Calculated properties

formula & symmetry & system & method & remark & result \\
\hline
thermal ALD of ZrSi2 on Si-terminated ZrSi2(021) (axes c < a < b) from ZrCp2Cl2, then Si3H8 & - & doses: 10 Pa for 2 s then 100 Pa for 10 s, with 5 s purges & a mean-field microkinetic model on rev-vdW-DF2 (worse than guessing on published processes) & this model missed its lab check; the model has no sink for the precursor's carbon, so any that stays limits growth; no growth of ZrSi2, with solid SiC favoured; that may be false, as this functional puts deposition too far uphill & net growth per cycle (GPC) of Si at 400 °C 0.00 atoms/nm²; net growth per cycle (GPC) of Zr at 400 °C 0.00 atoms/nm² \\
interstitial O near the interface of amorphous HfO2 on monolayer WSe2 & - & 6.8 Å into the amorphous HfO2 from interface 2, bonded to 3 Hf at charge 0, bonded to 3 Hf at charge -2 & HISS & one site in one model; one charge is only metastable; the defect moves or rebonds away from this site; its depth differs with its charge; the same calculation in HSE06 missed its lab check & thermodynamic charge transition level ε(0/-2) relative to the valence band maximum of monolayer WSe2 -0.81 eV \\
otherwise clean Si(001)-2×1 & - & reaction SnH3* → SnH2* + H* (decomposition of an adsorbed fragment; the group's H moves to a surface Si atom that is three or more bonds from its site, and its Sn atom bonds to a surface Si atom that is two bonds from its site) at the two atoms of one dimer (Si-SnH3 and Si-H), 2.36 nm² cell & r²SCAN+rVV10 & a state with two lone dangling bonds may have a lower, spin-polarized form & zero-point energy correction to the reaction energy 0.04 eV \\
the reaction CH3CHCHC* → CH2CHCHC* + H* on Al/Cu-terminated η2-CuAl(001) (axes b < c < a) & - & - & rev-vdW-DF2 & this method missed its lab check & barrier height from the adsorbed reactant to the transition state 1.04 eV \\
reaction Rh(EtCp)(cod)* → Rh(cod)* + (EtCp)* on Rh(111) precovered with 7.6 O per nm² & - & 1.57 nm² cell, cod: 1,5-cyclooctadiene & optB88-vdW//rev-vdW-DF2 & the same calculation in rev-vdW-DF2 missed its lab check on clean surfaces' barriers; the layer has a lower arrangement that the search missed; the layer rearranges into a higher form than its reference, and a lower one may exist; the search may have missed a lower arrangement of the layer; the clean surface's value is doubtful; the saddle is mainly another motion than the bond's breaking; it binds differently on the clean surface & coverage-induced shift of the transition-state energy from its clean-surface value, both relative to the gas phase 0.69 eV \\
Ta4N5 & I4/m & F migration by the interstitial mechanism, on the way F takes a site of N and pushes that atom out, at the highest saddle for diffusion along [001], F next to 2 Ta and 2 N & r²SCAN & - & lower vibrational energy ħω of F perpendicular to the migration path (host atoms fixed) 69 meV; higher vibrational energy ħω of F perpendicular to the migration path (host atoms fixed) 86 meV \\
vanadium aluminum carbide (V2AlC) & P6_3/mmc & MAX phase, uniaxial tension along [2-1-10], all other stress components relaxed & GGA-PBEsol & - & true tensile stress σ at ε = 15% 29.5 GPa; true tensile stress σ at ε = 17.5% 31.5 GPa \\
hydroxylated α-Al2O3(0001) (15.3 nm⁻² bridging OH) with 10.2 nm⁻² of the OH exchanged for Br & - & removal of one surface atom as AlBr3(g), 1.37 nm² supercell & rev-vdW-DF2//r²SCAN+rVV10 & not checked against measurements; a rebuilt layer, which a real surface needn't reach; an upper bound & ΔE_removal at the most favorable site found, with any ligands drawn from the surface 1.08 eV \\
amorphous 2:3:1 indium-gallium-zinc oxide & - & In atom (bonded to 4 O; to 5 O without the defect; 3.43 Å from the defect) at interstitial H (charge +1; as a hydroxyl; nearest metals Ga at 2.4 Å, In at 2.5 Å, Ga at 2.5 Å, Ga at 2.8 Å and Ga at 3.0 Å) & LAK on r²SCAN geometries & such values missed their lab check, which had only other elements; a learned potential made the glass; includes a lasting rearrangement of the glass; the sign means little, as η is near 1 & ¹¹⁵In nuclear quadrupole coupling constant (C_Q) 151 MHz \\
α-cristobalite SiO2(101) with single silanols (one OH per surface Si) at 4.9 per nm² & - & reaction O-H* + CrCp2 → O-Cr(C5H5)* + CpH (first ligand exchange), 1.63 nm² supercell & transition-state theory on HSE06-D3(BJ)//r²SCAN+rVV10 & r2SCAN+rVV10 missed its lab check on barriers; a spin crossing wasn't calculated & log k (base 10, s⁻¹) referenced to the adsorbed state, T = 100 °C -3.6; log k (base 10, s⁻¹) referenced to the adsorbed state, T = 200 °C -0.2; log k (base 10, s⁻¹) referenced to the adsorbed state, T = 300 °C 2.0; log k (base 10, s⁻¹) referenced to the adsorbed state, T = 400 °C 3.5 \\
amorphous In-Ga oxide (In:Ga = 3:1) & - & In atom (bonded to 5 O; 2.88 Å from the defect) at interstitial H (charge -1; as H on metal; nearest metals In at 1.7 Å, In at 2.1 Å, In at 2.9 Å, Ga at 3.0 Å and In at 3.6 Å) & HSE06 on r²SCAN geometries & such values missed their lab check, which had only other elements; a learned potential made the glass; usually not the lowest form at this charge; includes a lasting rearrangement of the glass & ¹¹⁵In nuclear quadrupole coupling constant (C_Q) 308 MHz \\
Zr–O bond cleavage by H3PO4 in the zirconium silicate cluster model Zr(OSiH3)2(OH)-OSiH3 in aqueous solution & - & 3 additional explicit waters, etchant concentration 1 mol/L, via initial coordination of the entering group to the metal & ωB97M-V/SMD//B3LYP-D4 & this method missed its lab check; includes the metal's uptake of water; the metal may hold too few waters; forms with a further bridge, which can be much lower, were left out & E_el(product complex) − E_el(separated reactants) -129.6 kJ/mol \\
gaseous SiF3(NCO) & - & name: trifluoro(isocyanato)silane & binary-encounter-Bethe (BEB) theory on G0W0 levels//ωB97X-D3(BJ) & not checked against measurements & electron-impact TICS at 200 eV 8.69 Å²; electron-impact TICS at 500 eV 5.63 Å²; electron-impact TICS at 1000 eV 3.56 Å² \\
surface dissociation step CH3CH(CH3)CH3* + * → CH3CH(CH2)CH3* + H* on Al/Ru-terminated RuAl(110) & - & - & optB88-vdW//rev-vdW-DF2 & not checked against measurements & Δ_rE for separately adsorbed species 0.05 eV \\
4H-SiC & P63mc & S on C's site next to Ti on Si's site, 4H polytype, charge +1, spin 1/2, on the quasi-cubic site of C and the quasi-cubic site of Si, about Cs symmetry, nucleus: Ti with 4 C at 1.97 to 2.40 Å, 1 S at 2.39 Å and 1 Si at 2.64 Å, part of the defect and with the most spin & PBEsol on HSE06 geometries & transition-metal guests' couplings missed their lab check; not fully relaxed; much of the isotropic part may be the PAW potential's error; the orbital term is left out, and may be large & ⁴⁷Ti isotropic hyperfine coupling constant 21.6 MHz \\
tungsten (W) & Im-3m & randomly distributed Ge_W substitutional defects, 3.0 defects per 100 lattice sites & r²SCAN on PBEsol geometries & - & approximate relative contribution of tungsten to the PDOS at E_F 99 %; approximate relative contribution of germanium to the PDOS at E_F 1 % \\